Computed values

| Crystal | Space group | System | Method | Remark | Result |
|---|---|---|---|---|---|
| Si₀.₅Ge₀.₅(001)/SiO₂ interface with Si₀.₅Ge₀.₅ pseudomorphically strained to Si | - | Si dangling bond (backed by two Si and one Ge, a model of the Pb1 centre) near the interface, 1.0 Å into the Si0.5Ge0.5 from interface 1, total charge 0, reaction: Si• + HF → Si-F + H | HSE06 hybrid DFT | one path at one site in one model; a route with other bond changes is lower; the released atom ends up bonded, not free; not checked against measurements | forward barrier 1.85 eV; reverse barrier 1.57 eV |
| zinc-blende-type AlN alloyed with Sr and Zr at cation fractions of 12.5% and 12.5%, respectively | - | zero stress, one Al₃₆Sr₆Zr₆N₄₈ special quasirandom structure (SQS) | r2SCAN meta-GGA | the same calculation in HSE06 missed its lab check | computed band gap (counting any defect levels) 1.90 eV |
| polar Pca2₁ phase of HfO₂ with 12.5 cat.% Ce | - | ε = 0% (biaxial), (001) film, Hf₂₈Ce₄O₆₄ SQS supercell, uniform P reversal, spacer and polar layers trading places | DFT (PBEsol) | not checked against measurements | switching barrier 55.6 meV per formula unit; energy of the reversed state relative to the start, with the dopants left in place 5.7 meV per formula unit; spontaneous polarization (half the charge switched along c) 48.6 μC/cm² |
| amorphous In-Ga-Zn oxide (In:Ga:Zn = 1:4:1) | - | Ga atom (bonded to 5 O; 4.00 Å from the defect) at an O vacancy (charge 0; the missing O was bonded to 1 In and 2 Ga; nearest metals Ga at 1.8 Å, In at 1.8 Å, Ga at 2.6 Å, Ga at 3.3 Å and Ga at 3.3 Å) | HSE06 on r²SCAN geometries | such values missed their lab check; a learned potential made the glass | quadrupole coupling C_Q of ⁷¹Ga 12.9 MHz |
| V_O + H near the interface of a-Hf₀.₅Zr₀.₅O₂ on a-SiO₂ | - | a-Hf₀.₅Zr₀.₅O₂ side of interface 1, d = 0.3 Å | TASK | one site in one model; includes a wider rearrangement of the stack; its depth differs with its charge; the same calculation in HSE06 missed its lab check | transition level above valence band of amorphous Hf0.5Zr0.5O2 (+1/-1) 3.56 eV |
| amorphous-phase Hf₂Si₂O₅N₂ | - | reaction Si-O + H2 → Si-H + H-O of one molecule with one Si-O bond, at one 1.59 Å bond picked as typical, with the attacked Si bonded to 2 O and 2 N, and the leaving O to 1 Si and 1 Hf at an angle of 171° to the bond, in the product | r²SCAN+rVV10 | a learned potential made the glass; the attacked bond doesn't fully break | Bader charge of the attacked Si 3.07 e; Bader charge of the leaving O -1.43 e; Bader charge of the molecule's attacking H -0.67 e; Bader charge of the transferred H 0.64 e |
| amorphous indium zinc oxide with an atomic In:Zn ratio of 5:1 | - | O atom (of a hydroxyl; neighbours In at 2.22 Å (which has 6 O), In at 2.29 Å (5 O), In at 2.40 Å (6 O); H at 0.972 Å; 0.97 Å from the defect) at interstitial H (charge -1; as a hydroxyl; nearest metals Zn at 2.6 Å, In at 2.6 Å, In at 2.7 Å, In at 2.8 Å and In at 2.8 Å) | HSE06 on r²SCAN geometries | such values missed their lab check; a learned potential made the glass; it may ionize in a larger cell; metals trap two of the electrons, and in HSE06 such forms are almost never as stable as charge +1; includes a lasting rearrangement of the glass | quadrupole coupling C_Q of ¹⁷O -6.15 MHz; field-gradient asymmetry η 0.19 |
| Ge | Fd-3m | N on Ge's site at the coherent twin boundary on (111), charge 0, with its carrier, as in a heavily doped crystal | HSE06 on r²SCAN geometries (VASP) | not checked against measurements; the cell has little or no gap | segregation energy (on the site nearest the fault plane, negative if bound) -0.019 eV; segregation energy (on the lowest site near the fault, negative if bound) -0.055 eV |